InGeSe3 (space group R-3); r2SCAN+rVV10; ρ_calc 5.52 g/cm³; signed distance to the hull of all other phases (positive above) -44 meV atom⁻¹; cohesive energy 3.48 eV atom⁻¹
TaOI₃ (space group P2₁/m, #11); r2SCAN+rVV10; ρ_calc 5.60 g/cm³; signed distance to the hull of all other phases (positive above) 51 meV atom⁻¹; cohesive energy 4.32 eV atom⁻¹
Mn₄KAs₃ (space group P4/mmm, #123); r2SCAN meta-GGA; ρ_calc 4.55 g/cm³; signed distance to the hull of all other phases (positive above) -38 meV atom⁻¹; cohesive energy 3.36 eV atom⁻¹
SnHgCs₂Te₄ (space group I4̄2m, #121); r2SCAN meta-GGA; ρ_calc 5.60 g/cm³; signed distance to the hull of all other phases (positive above) -10 meV atom⁻¹; cohesive energy 2.49 eV atom⁻¹
hexagonal NiSrO₃ (space group P6₃/mmc, #194); r2SCAN meta-GGA; ρ_calc 5.44 g/cm³; signed distance to the hull of all other phases (positive above) 17 meV atom⁻¹; cohesive energy 4.93 eV atom⁻¹
ordered Cd₀.₅Zn₀.₅S₂ (space group P4̄, #81); r2SCAN meta-GGA; ρ_calc 3.88 g/cm³; cohesive energy 2.81 eV atom⁻¹
Ge2Te3 (space group R-3); r2SCAN+rVV10; ρ_calc 5.22 g/cm³; signed distance to the hull of all other phases (positive above) 28 meV atom⁻¹; cohesive energy 3.15 eV atom⁻¹
Fe₁₄MnTi₆Si₇ (space group R3̄, #148); r2SCAN meta-GGA; ρ_calc 6.98 g/cm³; signed distance to the hull of all other phases (positive above) 88 meV atom⁻¹; cohesive energy 5.02 eV atom⁻¹; total DOS at the Fermi energy 0.22 per eV per atom
Ti₅Be₂MgCN₆ (space group R3m, #160); r2SCAN meta-GGA; ρ_calc 4.66 g/cm³; cohesive energy 6.14 eV atom⁻¹; total DOS at the Fermi energy 0.289 per eV per atom
La₂Ba₃Te₁₀ (space group I4/mmm, #139); rev-vdW-DF2; ρ_calc 6.24 g/cm³; signed distance to the hull of all other phases (positive above) 61 meV atom⁻¹; total DOS at the Fermi energy 0.36 per eV per atom
HfCeSr₂O₆ (space group P2₁/c, #14); r2SCAN meta-GGA; ρ_calc 6.62 g/cm³; signed distance to the hull of all other phases (positive above) 27 meV atom⁻¹; cohesive energy 6.62 eV atom⁻¹
GaCd₄Hg₂Li (space group I4/mcm, #140); r2SCAN meta-GGA; ρ_calc 9.01 g/cm³; signed distance to the hull of all other phases (positive above) 57 meV atom⁻¹; cohesive energy 1.26 eV atom⁻¹; total DOS at the Fermi energy 0.29 per eV per atom